Computed values

According to HSE06-D3(BJ)//r²SCAN+rVV10, the reaction Al* + BBr3(g) → [1 B in Al's place]* + AlBr3(g) at a top Al atom (originally bonded to 3 O) on Al2O3(0001) (α phase, bare surface) (1.37 nm² slab cell) (remark: not checked against measurements) has a reaction energy of the conversion of -1.81 eV.
At the LAK on r²SCAN geometries level, an O atom (bonded to 2 In and 2 Zn; 2.84 Å from the defect) at interstitial H (charge +1; as a hydroxyl; nearest metals Zn at 2.1 Å, Zn at 2.4 Å, In at 2.6 Å, In at 2.7 Å and Zn at 2.7 Å) in amorphous In-Zn mixed oxide with a molar In-to-Zn ratio of 1:3 (remark: such values missed their lab check; a learned potential made the glass; includes a lasting rearrangement of the glass; the sign means little, as η is near 1) shows a quadrupole coupling C_Q of ¹⁷O of 1.36 MHz.
At the ωB97M-V/SMD//B3LYP-D4 level, the third transition state in the aqueous cleavage of the In-O bond of In(OH)2(H2O)-OZn(OH)(H2O)2 (a cluster model of an oxide of In, Ga, Zn or Sn, such as IGZO or ITO) by H3PO4 (3 further explicit waters, etchant at 1 mol/L, a path on which the metal first binds the new group; at this point: In-O breaks) shows a In-O Wiberg bond order (bond to the leaving group) of 0.05, an intrinsic atomic orbital charge on the central In of 1.57 e and an intrinsic atomic orbital charge on the leaving O of -0.83 e.
According to optB88-vdW//r²SCAN+rVV10, (cyclopentadienyl)tris(dimethylamido)hafnium adsorbed on a full inhibitor layer of ethanol (bound by EtOH → C2H5O* + ½ H2; 6.7 per nm²), less one molecule per cell, on W(110) (clean surface) (in-plane cell area 1.48 nm²) (remark: not checked against measurements; its electronic state is in doubt; the reference layer relaxed to a lower form) has a molecular adsorption energy (negative if bound) of -0.99 eV.
According to DD-r²SCAN, an oxygen divacancy (V_O–V_O) in ZnO (most favourable atomic arrangement for each defect charge) (remark: not checked against measurements) has a relaxation volume (charge +2, Fermi level at the valence band top) of 5.7 Å³, a relaxation volume (charge +2, Fermi level at the conduction band bottom) of 10.6 Å³, a slope of the formation energy with tensile biaxial strain in the (001) plane (charge +2, Fermi level at the valence band top) of -107 meV/%, a slope of the formation energy with tensile strain under uniaxial stress along [100] (charge +2, Fermi level at the valence band top, minimum over orientations) of -44 meV/% and a slope of the formation energy with tensile strain under uniaxial stress along [100] (charge +2, Fermi level at the valence band top, maximum over orientations) of -8 meV/%.
At the LAK level, H_i in an Ru(0001)/a-Al2O3/Ru(0001) stack (9.0 Å from the electrode surface plane at interface 2, inside amorphous Al2O3, 10.5×10¹³ cm⁻²) (remark: one site in one model; the charge is unsure) shows a charge state at the electrode's Fermi level of 1 e.
At the HSE06 (relaxed in HSE06) level, an interstitial O2 molecule in amorphous In-Ga-Zn oxide (In:Ga:Zn = 5:1:6) (remark: a learned potential made the glass; not checked against measurements, and a related check on crystals missed) shows a standard deviation over sites beside voids of the transition level (0/-1) of 0.05 eV.
At the RPBE//rev-vdW-DF2 level, dissociation of adsorbed AlH2(CH3) into adsorbed AlH(CH3) and an adsorbed H atom on Al-terminated γ-TiAl(110) shows an activation barrier from the adsorbed reactant of 0.01 eV and an energy of the transition state relative to the gas-phase reactant of -1.49 eV.
At the r²SCAN+rVV10//rev-vdW-DF2 level, the reaction Ru(acac)2(CO)2(g) + SiH4(g) → RuSi(s) + 2 CH3CHO(g) + 2 C2H4(g) + 4 CO(g) + H2(g) (acac: acetylacetonate) (remark: this method missed its lab check, putting depositions too far uphill) shows an electronic reaction energy of 5.55 eV, a reaction free energy with each gas at 1 bar (200 °C) of -0.15 eV, a reaction free energy with each gas at 1 bar (300 °C) of -1.23 eV and a reaction free energy with each gas at 1 bar (400 °C) of -2.31 eV.
At the r²SCAN+rVV10 level, AlHMe2 adsorbed on bare Ru(0001) (coverage 0.99 per nm², intact) (remark: at best metastable, as a reacted form is lower in r2SCAN+rVV10) shows a deformation energy of the surface of 0.26 eV, a deformation energy of the adsorbate of 0.63 eV, an interaction energy of the deformed adsorbate and surface of -3.88 eV and a nonlocal dispersion term of the adsorption energy of -0.51 eV.
According to r²SCAN+rVV10, H2S on anatase TiO2(101) with a fluorinated surface of 5.2 terminal F and 5.2 bridging F per nm² (non-dissociative adsorption, θ = 0.86 nm⁻²) (remark: the gap nearly closes, so it's sensitive to the cell and method) has a net Bader charge on the adsorbate of 0.04 e and a vacuum level shift on adsorption of -0.12 eV.
At the rev-vdW-DF2 on r²SCAN+rVV10 geometries level, lone gallium atom on a free-standing one-layer 1H-WSe2 membrane with one vacant Se column (two Se atoms missing) (remark: the same calculation in r2SCAN+rVV10 missed its lab check) shows a binding energy (at its deepest site, against the free atom, positive if bound) of 2.11 eV, an energy relative to the free atom (at the transition state for passing through) of 0.39 eV, an energy relative to an adatom on the pristine sheet (at its deepest site) of -1.35 eV and an energy relative to an adatom on the pristine sheet (at the transition state for passing through) of 1.15 eV.